Relaxed structures from a DFT study of the reaction Si2Cl6(g) → SiCl3* + SiCl3* (dissociative adsorption; SiCl3 goes to the Ge rest atom and SiCl3 to the Ge adatom) at an adatom and the nearest rest atom (bare Ge and bare Ge) on clean Ge(111)-2×2 with adatoms

They can include metastable forms and reference structures, such as a clean host or a free molecule. Learned potentials proposed many of the starting structures, and made any amorphous part.

A slab (Cl6Ge99H12Si2), relaxed in r2SCAN+rVV10 with the first 36 atoms held:
119
Lattice="13.8573 0 0 6.9286 12.0007 0 0 0 30" pbc="T T F"
H 0 0 6
H 6.929 0 6
H 3.464 2 6
H 10.393 2 6
H 6.929 4 6
H 13.857 4 6
H 3.464 6 6
H 10.393 6 6
H 6.929 8.001 6
H 13.857 8.001 6
H 10.393 10.001 6
H 17.322 10.001 6
Ge 0 0 7.54
Ge 6.929 0 7.54
Ge 3.464 2 7.54
Ge 10.393 2 7.54
Ge 6.929 4 7.54
Ge 13.857 4 7.54
Ge 3.464 6 7.54
Ge 10.393 6 7.54
Ge 6.929 8.001 7.54
Ge 13.857 8.001 7.54
Ge 10.393 10.001 7.54
Ge 17.322 10.001 7.54
Ge 2.309 0 8.357
Ge 9.238 0 8.357
Ge 5.774 2 8.357
Ge 12.703 2 8.357
Ge 2.309 4 8.357
Ge 9.238 4 8.357
Ge 5.774 6 8.357
Ge 12.703 6 8.357
Ge 9.238 8.001 8.357
Ge 16.167 8.001 8.357
Ge 5.774 10.001 8.357
Ge 12.703 10.001 8.357
Ge 2.303 0.007 10.812
Ge 5.766 2 10.753
Ge 12.703 2.001 10.805
Ge 9.238 4.007 10.806
Ge 16.161 3.994 10.812
Ge 5.783 6.003 10.812
Ge 12.706 6.007 10.755
Ge 9.236 7.997 10.811
Ge 16.164 8.005 10.811
Ge 5.777 9.995 10.756
Ge 12.711 9.999 10.812
Ge 16.166 11.995 10.806
Ge 4.631 0.017 11.599
Ge 8.045 1.999 11.576
Ge 4.632 3.981 11.598
Ge 11.568 4.035 11.587
Ge 14.989 5.999 11.608
Ge 4.63 8.021 11.607
Ge 11.56 7.979 11.606
Ge 8.06 10.001 11.606
Ge 18.497 11.966 11.587
Ge 15.004 2 11.664
Ge 8.088 6.001 11.664
Ge 15.017 9.999 11.664
Ge 8.016 2.001 14.008
Ge 11.586 4.067 14.022
Ge 18.515 11.936 14.022
Ge 4.666 0.06 14.056
Ge 14.986 2.001 14.138
Ge 4.667 3.939 14.055
Ge 8.096 6.013 14.138
Ge 14.918 5.991 14.067
Ge 11.586 7.917 14.066
Ge 18.512 8.085 14.067
Ge 7.989 10.011 14.065
Ge 15.025 9.99 14.138
Ge 10.395 2 14.443
Ge 17.317 6.005 14.492
Ge 10.386 9.991 14.492
Ge 13.844 0.012 15.027
Ge 3.441 1.999 14.952
Ge 6.957 4.008 14.972
Ge 13.845 3.988 15.028
Ge 10.39 5.982 15.024
Ge 6.931 7.993 15.008
Ge 13.862 8.009 15.011
Ge 17.318 10.02 15.025
Ge 13.885 11.992 14.973
Ge 10.405 2.008 16.771
Ge 17.297 6.03 16.89
Ge 10.378 9.999 16.89
Ge 3.447 2.008 17.441
Ge 6.971 0.005 17.474
Ge 6.968 4.002 17.471
Ge 13.72 4.115 17.54
Ge 10.562 5.98 17.537
Ge 13.772 7.85 17.517
Ge 6.848 8.16 17.513
Ge 17.489 10.031 17.539
Ge 20.645 11.892 17.538
Ge 9.292 8.075 18.045
Ge 9.4 0.192 18.102
Ge 12.475 2.003 18.11
Ge 9.397 3.818 18.104
Ge 16.173 4.134 18.066
Ge 5.647 6.032 18.062
Ge 16.215 7.937 18.055
Ge 12.576 9.976 18.07
Ge 9.241 11.878 18.068
Ge 5.768 2.003 18.173
Ge 12.705 6.005 18.784
Ge 5.777 9.999 18.783
Ge 17.316 6.012 19.505
Ge 10.378 9.994 19.505
Ge 10.402 2.004 19.657
Si 5.744 2.001 20.55
Cl 6.756 0.384 21.301
Cl 3.833 1.925 21.292
Cl 6.624 3.693 21.303
Si 10.972 2.025 21.983
Cl 12.212 3.63 22.27
Cl 12.026 0.312 22.366
Cl 9.437 2.153 23.32

A slab (Cl6Ge99H12Si2), relaxed in r2SCAN+rVV10 with the first 36 atoms held:
119
Lattice="13.8573 0 0 6.9286 12.0007 0 0 0 32.5" pbc="T T F"
H 0 0 6
H 6.929 0 6
H 3.464 2 6
H 10.393 2 6
H 6.929 4 6
H 13.857 4 6
H 3.464 6 6
H 10.393 6 6
H 6.929 8.001 6
H 13.857 8.001 6
H 10.393 10.001 6
H 17.322 10.001 6
Ge 0 0 7.54
Ge 6.929 0 7.54
Ge 3.464 2 7.54
Ge 10.393 2 7.54
Ge 6.929 4 7.54
Ge 13.857 4 7.54
Ge 3.464 6 7.54
Ge 10.393 6 7.54
Ge 6.929 8.001 7.54
Ge 13.857 8.001 7.54
Ge 10.393 10.001 7.54
Ge 17.322 10.001 7.54
Ge 2.309 0 8.357
Ge 9.238 0 8.357
Ge 5.774 2 8.357
Ge 12.703 2 8.357
Ge 2.309 4 8.357
Ge 9.238 4 8.357
Ge 5.774 6 8.357
Ge 12.703 6 8.357
Ge 9.238 8.001 8.357
Ge 16.167 8.001 8.357
Ge 5.774 10.001 8.357
Ge 12.703 10.001 8.357
Ge 2.306 0.008 10.807
Ge 5.775 2 10.76
Ge 12.711 2 10.808
Ge 2.305 3.993 10.807
Ge 9.234 4.007 10.807
Ge 5.783 6.001 10.808
Ge 12.703 6 10.76
Ge 9.234 7.993 10.807
Ge 16.162 8.009 10.807
Ge 5.774 10.001 10.76
Ge 12.712 10 10.808
Ge 16.163 11.993 10.808
Ge 4.631 0.019 11.596
Ge 8.062 1.999 11.597
Ge 4.631 3.98 11.595
Ge 11.56 4.019 11.596
Ge 14.99 6 11.596
Ge 4.631 8.02 11.596
Ge 11.56 7.98 11.596
Ge 8.061 10 11.594
Ge 18.488 11.98 11.597
Ge 1.156 1.999 11.666
Ge 8.085 5.999 11.666
Ge 15.013 10 11.671
Ge 4.662 0.073 14.047
Ge 8 2 14.048
Ge 4.663 3.925 14.046
Ge 11.589 4.073 14.047
Ge 14.927 6.001 14.048
Ge 11.591 7.925 14.047
Ge 4.661 8.074 14.048
Ge 7.999 10.001 14.045
Ge 18.519 11.925 14.048
Ge 1.155 2 14.14
Ge 8.085 6 14.139
Ge 15.012 10 14.147
Ge 10.395 1.997 14.48
Ge 3.466 5.997 14.476
Ge 10.394 9.998 14.474
Ge 0.006 0.007 14.998
Ge 3.456 1.999 14.999
Ge 6.935 4.008 14.999
Ge 13.862 3.991 14.998
Ge 10.385 5.999 15.001
Ge 6.934 7.992 14.996
Ge 13.862 8.006 15.004
Ge 17.314 10 15.007
Ge 13.861 11.994 15.003
Ge 10.384 2.01 16.872
Ge 17.312 6.018 16.867
Ge 10.384 10.013 16.865
Ge 6.843 0.146 17.503
Ge 3.629 2.007 17.5
Ge 6.84 3.864 17.499
Ge 13.772 4.143 17.5
Ge 10.557 6.006 17.502
Ge 13.768 7.861 17.505
Ge 6.849 8.144 17.496
Ge 17.491 10.008 17.51
Ge 20.702 11.863 17.498
Ge 9.289 0.092 18.032
Ge 12.592 2 18.03
Ge 9.286 3.914 18.034
Ge 16.218 4.098 18.024
Ge 5.664 6.006 18.024
Ge 16.215 7.92 18.032
Ge 9.292 8.096 18.028
Ge 12.592 10.003 18.02
Ge 9.289 11.916 18.034
Ge 5.772 2.008 18.749
Ge 5.788 10 18.744
Ge 12.701 5.994 18.751
Ge 10.387 1.995 19.468
Ge 17.318 6.009 19.464
Ge 10.398 10.003 19.46
Cl 13.892 8.35 21.395
Cl 13.917 11.682 21.352
Cl 17.618 9.951 21.761
Si 14.169 10.029 22.516
Si 16.341 10.04 23.345
Cl 12.818 10.061 24.035
Cl 16.668 11.752 24.398
Cl 16.625 8.431 24.557

A slab (Cl6Ge99H12Si2), relaxed in r2SCAN+rVV10 with the first 36 atoms held:
119
Lattice="13.8573 0 0 6.9286 12.0007 0 0 0 32.5" pbc="T T F"
H 0 0 6
H 6.929 0 6
H 3.464 2 6
H 10.393 2 6
H 6.929 4 6
H 13.857 4 6
H 3.464 6 6
H 10.393 6 6
H 6.929 8.001 6
H 13.857 8.001 6
H 10.393 10.001 6
H 17.322 10.001 6
Ge 0 0 7.54
Ge 6.929 0 7.54
Ge 3.464 2 7.54
Ge 10.393 2 7.54
Ge 6.929 4 7.54
Ge 13.857 4 7.54
Ge 3.464 6 7.54
Ge 10.393 6 7.54
Ge 6.929 8.001 7.54
Ge 13.857 8.001 7.54
Ge 10.393 10.001 7.54
Ge 17.322 10.001 7.54
Ge 2.309 0 8.357
Ge 9.238 0 8.357
Ge 5.774 2 8.357
Ge 12.703 2 8.357
Ge 2.309 4 8.357
Ge 9.238 4 8.357
Ge 5.774 6 8.357
Ge 12.703 6 8.357
Ge 9.238 8.001 8.357
Ge 16.167 8.001 8.357
Ge 5.774 10.001 8.357
Ge 12.703 10.001 8.357
Ge 2.305 0.008 10.806
Ge 5.773 2.001 10.761
Ge 12.71 2 10.808
Ge 2.305 3.994 10.807
Ge 9.233 4.007 10.807
Ge 5.781 6.001 10.807
Ge 12.702 5.999 10.761
Ge 9.234 7.993 10.807
Ge 16.161 8.009 10.807
Ge 12.711 10.001 10.808
Ge 19.629 10.001 10.76
Ge 16.161 11.993 10.808
Ge 4.631 0.02 11.596
Ge 8.06 1.999 11.597
Ge 4.63 3.981 11.597
Ge 11.558 4.018 11.597
Ge 14.989 6 11.597
Ge 11.559 7.98 11.596
Ge 18.486 8.02 11.597
Ge 8.06 10 11.593
Ge 18.486 11.98 11.597
Ge 1.155 2 11.665
Ge 8.083 5.999 11.665
Ge 15.011 10 11.671
Ge 4.66 0.075 14.047
Ge 7.997 2.001 14.048
Ge 4.66 3.928 14.048
Ge 11.588 4.073 14.049
Ge 14.926 6.002 14.048
Ge 11.59 7.926 14.047
Ge 18.515 8.075 14.049
Ge 7.997 10.002 14.043
Ge 18.516 11.926 14.048
Ge 15.012 2.003 14.138
Ge 8.083 6.001 14.138
Ge 15.01 10.002 14.147
Ge 10.392 1.997 14.482
Ge 3.464 5.999 14.481
Ge 10.392 9.999 14.472
Ge 0.004 0.009 14.994
Ge 3.455 2.001 14.999
Ge 6.933 4.009 14.999
Ge 13.861 3.993 14.998
Ge 10.383 6 14.999
Ge 6.932 7.992 14.993
Ge 13.86 8.007 15.005
Ge 17.311 10 15.008
Ge 13.86 11.995 15.004
Ge 10.377 2.009 16.875
Ge 17.306 6.024 16.874
Ge 10.38 10.017 16.862
Ge 6.84 0.15 17.506
Ge 3.626 2.012 17.5
Ge 6.837 3.868 17.499
Ge 13.77 4.145 17.499
Ge 10.554 6.007 17.5
Ge 13.764 7.862 17.507
Ge 6.847 8.145 17.492
Ge 17.487 10.011 17.511
Ge 20.7 11.868 17.492
Ge 9.284 0.093 18.041
Ge 12.589 2.002 18.027
Ge 9.282 3.917 18.033
Ge 16.215 4.101 18.028
Ge 5.66 6.009 18.026
Ge 16.209 7.924 18.046
Ge 9.29 8.098 18.025
Ge 12.587 10.006 18.016
Ge 9.286 11.921 18.03
Ge 5.767 2.013 18.749
Ge 12.695 5.994 18.749
Ge 5.791 10.004 18.737
Ge 10.387 1.999 19.472
Ge 17.315 6.01 19.47
Ge 10.393 10.006 19.458
Cl 13.759 8.337 21.4
Cl 13.774 11.673 21.392
Cl 17.505 9.962 21.576
Si 14.092 10.006 22.52
Si 16.307 9.999 23.223
Cl 12.832 10.017 24.116
Cl 16.685 11.682 24.302
Cl 16.658 8.351 24.362

A slab (Cl6Ge99H12Si2), relaxed in r2SCAN+rVV10 with the first 36 atoms held:
119
Lattice="13.8573 0 0 6.9286 12.0007 0 0 0 32.5" pbc="T T F"
H 0 0 6
H 6.929 0 6
H 3.464 2 6
H 10.393 2 6
H 6.929 4 6
H 13.857 4 6
H 3.464 6 6
H 10.393 6 6
H 6.929 8.001 6
H 13.857 8.001 6
H 10.393 10.001 6
H 17.322 10.001 6
Ge 0 0 7.54
Ge 6.929 0 7.54
Ge 3.464 2 7.54
Ge 10.393 2 7.54
Ge 6.929 4 7.54
Ge 13.857 4 7.54
Ge 3.464 6 7.54
Ge 10.393 6 7.54
Ge 6.929 8.001 7.54
Ge 13.857 8.001 7.54
Ge 10.393 10.001 7.54
Ge 17.322 10.001 7.54
Ge 2.309 0 8.357
Ge 9.238 0 8.357
Ge 5.774 2 8.357
Ge 12.703 2 8.357
Ge 2.309 4 8.357
Ge 9.238 4 8.357
Ge 5.774 6 8.357
Ge 12.703 6 8.357
Ge 9.238 8.001 8.357
Ge 16.167 8.001 8.357
Ge 5.774 10.001 8.357
Ge 12.703 10.001 8.357
Ge 2.305 0.009 10.807
Ge 5.774 2 10.759
Ge 12.711 2.001 10.807
Ge 2.305 3.994 10.808
Ge 9.234 4.008 10.807
Ge 5.783 6.001 10.808
Ge 12.703 6.001 10.76
Ge 9.234 7.993 10.808
Ge 16.162 8.009 10.807
Ge 5.774 10 10.76
Ge 12.711 10.001 10.808
Ge 16.162 11.994 10.807
Ge 4.631 0.019 11.595
Ge 8.061 2 11.595
Ge 4.631 3.98 11.596
Ge 11.56 4.02 11.596
Ge 14.99 6 11.598
Ge 4.631 8.019 11.596
Ge 11.56 7.98 11.596
Ge 8.061 10 11.594
Ge 18.489 11.98 11.595
Ge 1.155 2.001 11.669
Ge 8.085 6 11.668
Ge 15.012 10.001 11.67
Ge 4.659 0.073 14.045
Ge 7.997 2.002 14.044
Ge 4.662 3.927 14.046
Ge 11.589 4.073 14.047
Ge 14.926 6.001 14.049
Ge 11.591 7.926 14.048
Ge 18.517 8.074 14.046
Ge 7.996 10.002 14.043
Ge 18.519 11.928 14.044
Ge 15.011 2.003 14.144
Ge 8.085 6.001 14.144
Ge 15.012 10.003 14.146
Ge 10.392 1.997 14.477
Ge 3.465 5.998 14.478
Ge 10.39 9.998 14.475
Ge 0.004 0.008 14.999
Ge 3.457 2 15
Ge 6.933 4.007 15
Ge 13.859 3.995 15.005
Ge 10.387 5.999 15.005
Ge 6.932 7.994 14.996
Ge 13.862 8.008 15.004
Ge 17.316 10.001 15.002
Ge 13.859 11.997 14.999
Ge 10.392 2.022 16.867
Ge 17.311 6.018 16.87
Ge 10.39 10.019 16.866
Ge 6.845 0.153 17.498
Ge 3.631 2.011 17.5
Ge 6.842 3.863 17.5
Ge 13.771 4.152 17.509
Ge 10.561 6.009 17.508
Ge 13.77 7.864 17.507
Ge 6.846 8.15 17.494
Ge 17.49 10.012 17.501
Ge 20.699 11.865 17.498
Ge 9.291 0.099 18.019
Ge 12.593 2.005 18.033
Ge 9.288 3.918 18.034
Ge 16.219 4.099 18.027
Ge 5.668 6.008 18.024
Ge 16.216 7.923 18.033
Ge 9.292 8.099 18.024
Ge 12.596 10.008 18.02
Ge 9.288 11.922 18.031
Ge 5.782 10.004 18.75
Ge 5.773 2.008 18.756
Ge 12.703 6.008 18.766
Ge 10.382 1.991 19.46
Ge 17.324 6.01 19.461
Ge 10.394 10.006 19.458
Cl 14.017 11.465 21.263
Cl 16.99 9.962 21.363
Si 15.388 10.559 22.466
Cl 10.101 1.647 23.085
Cl 14.542 8.953 23.381
Si 9.18 0.105 24.05
Cl 7.582 0.817 25.086
Cl 17.422 11.224 25.326

A slab (Cl6Ge99H12Si2), relaxed in r2SCAN+rVV10 with the first 36 atoms held:
119
Lattice="13.8573 0 0 6.9286 12.0007 0 0 0 32.5" pbc="T T F"
H 0 0 6
H 6.929 0 6
H 3.464 2 6
H 10.393 2 6
H 6.929 4 6
H 13.857 4 6
H 3.464 6 6
H 10.393 6 6
H 6.929 8.001 6
H 13.857 8.001 6
H 10.393 10.001 6
H 17.322 10.001 6
Ge 0 0 7.54
Ge 6.929 0 7.54
Ge 3.464 2 7.54
Ge 10.393 2 7.54
Ge 6.929 4 7.54
Ge 13.857 4 7.54
Ge 3.464 6 7.54
Ge 10.393 6 7.54
Ge 6.929 8.001 7.54
Ge 13.857 8.001 7.54
Ge 10.393 10.001 7.54
Ge 17.322 10.001 7.54
Ge 2.309 0 8.357
Ge 9.238 0 8.357
Ge 5.774 2 8.357
Ge 12.703 2 8.357
Ge 2.309 4 8.357
Ge 9.238 4 8.357
Ge 5.774 6 8.357
Ge 12.703 6 8.357
Ge 9.238 8.001 8.357
Ge 16.167 8.001 8.357
Ge 5.774 10.001 8.357
Ge 12.703 10.001 8.357
Ge 2.303 0.007 10.812
Ge 5.766 2 10.753
Ge 12.703 2.001 10.805
Ge 9.238 4.007 10.806
Ge 16.161 3.994 10.812
Ge 5.783 6.003 10.812
Ge 12.706 6.007 10.755
Ge 9.236 7.997 10.811
Ge 16.164 8.005 10.811
Ge 5.777 9.995 10.756
Ge 12.711 9.999 10.812
Ge 16.166 11.995 10.806
Ge 4.631 0.017 11.599
Ge 8.045 1.999 11.576
Ge 4.632 3.981 11.598
Ge 11.568 4.035 11.587
Ge 14.989 5.999 11.608
Ge 4.63 8.021 11.607
Ge 11.56 7.979 11.607
Ge 8.06 10.001 11.606
Ge 18.497 11.966 11.587
Ge 15.004 2 11.664
Ge 8.088 6.001 11.664
Ge 15.017 9.999 11.664
Ge 8.016 2.001 14.008
Ge 11.586 4.067 14.022
Ge 18.515 11.936 14.022
Ge 4.666 0.06 14.056
Ge 14.986 2.001 14.138
Ge 4.667 3.939 14.055
Ge 8.096 6.013 14.138
Ge 14.918 5.991 14.067
Ge 11.586 7.917 14.066
Ge 18.512 8.085 14.067
Ge 7.989 10.011 14.065
Ge 15.025 9.99 14.138
Ge 10.395 2 14.443
Ge 17.317 6.005 14.492
Ge 10.386 9.991 14.492
Ge 13.844 0.012 15.027
Ge 3.441 1.999 14.952
Ge 6.957 4.008 14.972
Ge 13.845 3.988 15.028
Ge 10.39 5.982 15.024
Ge 6.931 7.993 15.008
Ge 13.862 8.009 15.011
Ge 17.318 10.02 15.025
Ge 13.885 11.992 14.973
Ge 10.405 2.008 16.771
Ge 17.297 6.03 16.89
Ge 10.378 9.999 16.89
Ge 3.447 2.008 17.441
Ge 6.971 0.005 17.474
Ge 6.968 4.003 17.471
Ge 13.72 4.115 17.54
Ge 10.562 5.98 17.537
Ge 13.772 7.85 17.517
Ge 6.848 8.16 17.513
Ge 17.489 10.031 17.539
Ge 20.645 11.892 17.538
Ge 9.292 8.075 18.045
Ge 9.4 0.192 18.102
Ge 12.475 2.003 18.11
Ge 9.397 3.818 18.104
Ge 16.173 4.134 18.066
Ge 5.647 6.032 18.062
Ge 16.215 7.937 18.055
Ge 12.576 9.976 18.07
Ge 9.241 11.878 18.068
Ge 5.768 2.003 18.173
Ge 12.705 6.005 18.784
Ge 5.777 9.999 18.783
Ge 17.316 6.012 19.505
Ge 10.378 9.994 19.505
Ge 10.402 2.004 19.657
Si 5.744 2.001 20.549
Cl 6.756 0.384 21.301
Cl 3.833 1.925 21.292
Cl 6.624 3.693 21.303
Si 10.972 2.025 21.983
Cl 12.211 3.63 22.27
Cl 12.026 0.312 22.366
Cl 9.437 2.153 23.32
